Calculated properties

compound; symmetry; method; E_f [eV/atom]
K2Sn2BiAs; Pmn21, orthorhombic; DFT-HSE06; -0.35